Formula  System  Method  Remark  Result
aminated m-HfO2(001) (3.8 μ-NH2 nm⁻², 3.8 μ-OH nm⁻²)  surface N atom (bonded to 2 H and Hf, and to Sn of the adsorbate; 0.5 Å above the adsorbate-free surface's top heavy atom) beside reacted Sn(NMe2)4 (turned into C8H25N4Sn (with H from the slab, on Hf and N)), coverage 0.95 per nm²  HSE06 ΔSCF on r2SCAN+rVV10 geometries  its lab check passed, but had no case like this; the surface is metastable, as it has a lower form; other products may be lower  N 1s binding energy (referenced to the vacuum level of the adsorbate-free surface, calibrated to one measured line) 402.55 eV
clean β-Si3N4(0001) slab  surface N atom (bonded to 2 Si, and to Si of the adsorbate; 0.2 Å below the adsorbate-free surface's top heavy atom; N-Si 1.73 to 1.74 Å, N-adsorbate Si 1.76 Å) beside reacted Si2H6 (split into SiH2 (on N and Si), H (on Si) and SiH3 (on N and Si)), coverage 0.67 per nm²  r2SCAN ΔSCF on r2SCAN+rVV10 geometries  its lab check passed, but had no case like this; the surface is metastable, as it has a lower form; other products may be lower  N 1s binding energy (referenced to the vacuum level of the adsorbate-free surface, calibrated to one measured line) 402.98 eV; XPS chemical shift of N 1s from the substrate component 0.35 eV; ΔBE_initial(N 1s) vs. substrate peak 0.28 eV; final-state term of ΔEB(N 1s) relative to the substrate peak 0.07 eV